r2SCAN+U run on NpSnBr6 (P-31c) finished: E_VBM − E_VBM(opposite spin) = 0.13 eV, opposite-spin CBM relative to the overall CBM = 0.93 eV
r2SCAN+U run on Li5CrBr2Cl6 (Cmmm) finished: E_VBM − E_VBM(opposite spin) = 0.17 eV, opposite-spin CBM relative to the overall CBM = 1.40 eV
r2SCAN+U run on CdInVF6 (C2) finished: E_VBM − E_VBM(opposite spin) = 0.61 eV, opposite-spin CBM relative to the overall CBM = 1.18 eV
r2SCAN+U run on Na2Co2MnO6 (C2/m) finished: E_VBM − E_VBM(opposite spin) = 0.14 eV, opposite-spin CBM relative to the overall CBM = 0.48 eV
DFT (r2SCAN) run on EuYAl6(BO3)8 (C2) finished: E_VBM − E_VBM(opposite spin) = 0.04 eV, opposite-spin CBM relative to the overall CBM = 3.89 eV
r2SCAN+rVV10 run on C10H14CoN4O8 (P-1) finished: E_VBM − E_VBM(opposite spin) = 0.17 eV, opposite-spin CBM relative to the overall CBM = 0.01 eV
r2SCAN+U run on RbCdUBr6 (P-31c) finished: E_VBM − E_VBM(opposite spin) = 2.40 eV, opposite-spin CBM relative to the overall CBM = 0.08 eV
r2SCAN+U run on KPuO3Cl (Cmcm) finished: E_VBM − E_VBM(opposite spin) = 0.04 eV, opposite-spin CBM relative to the overall CBM = 0.41 eV
DFT (r2SCAN) run on matlockite-type EuBrF finished: E_VBM − E_VBM(opposite spin) = 4.12 eV, opposite-spin CBM relative to the overall CBM = 0.34 eV
r2SCAN+rVV10 run on RbKPaBr6 (P-31c) finished: E_VBM − E_VBM(opposite spin) = 2.39 eV, opposite-spin CBM relative to the overall CBM = 0.40 eV
r2SCAN+rVV10 run on Rb2Ac2NpS6 (C2/m) finished: E_VBM − E_VBM(opposite spin) = 0.62 eV, opposite-spin CBM relative to the overall CBM = 0.62 eV
r2SCAN+rVV10 run on C12H28Cl2CuN4O10 (P-1) finished: E_VBM − E_VBM(opposite spin) = 0.91 eV, opposite-spin CBM relative to the overall CBM = 2.83 eV
r2SCAN+U run on CrTcF6 (C2/m) finished: E_VBM − E_VBM(opposite spin) = 1.12 eV, opposite-spin CBM relative to the overall CBM = 0.97 eV
r2SCAN+rVV10 run on C12H16Cl2N4Ni (P21/c) finished: E_VBM − E_VBM(opposite spin) = 0.64 eV, opposite-spin CBM relative to the overall CBM = 0.37 eV
r2SCAN+U run on CrPaZrO6 (P-31c) finished: E_VBM − E_VBM(opposite spin) = 0.31 eV, opposite-spin CBM relative to the overall CBM = 0.58 eV
r2SCAN+U run on Sr2MnF6 (P4_2/mnm) finished: E_VBM − E_VBM(opposite spin) = 2.87 eV, opposite-spin CBM relative to the overall CBM = 0.27 eV
r2SCAN+U run on CaY2VO6 (P1) finished: E_VBM − E_VBM(opposite spin) = 1.48 eV, opposite-spin CBM relative to the overall CBM = 0.71 eV
r2SCAN+U run on In2UBr2Cl4 (C2/m) finished: E_VBM − E_VBM(opposite spin) = 0.27 eV, opposite-spin CBM relative to the overall CBM = 0.93 eV
r2SCAN+U run on Cr2SnGeO8 (C2/m) finished: E_VBM − E_VBM(opposite spin) = 0.52 eV, opposite-spin CBM relative to the overall CBM = 2.03 eV
r2SCAN+rVV10 run on C7H7CuNO6 (C2/c) finished: E_VBM − E_VBM(opposite spin) = 0.27 eV, opposite-spin CBM relative to the overall CBM = 1.08 eV
r2SCAN+U run on PuVO5 (C2/c) finished: E_VBM − E_VBM(opposite spin) = 0.73 eV, opposite-spin CBM relative to the overall CBM = 0.83 eV
r2SCAN+U+rVV10 run on K6NiCl8 (Fm-3m) finished: E_VBM − E_VBM(opposite spin) = 0.29 eV, opposite-spin CBM relative to the overall CBM = 1.23 eV
r2SCAN+U run on Na2TiVO5 (Cmc2_1) finished: E_VBM − E_VBM(opposite spin) = 1.56 eV, opposite-spin CBM relative to the overall CBM = 0.41 eV
r2SCAN+rVV10 run on C12H24CoN18O10 (P-1) finished: E_VBM − E_VBM(opposite spin) = 0.67 eV, opposite-spin CBM relative to the overall CBM = 0.14 eV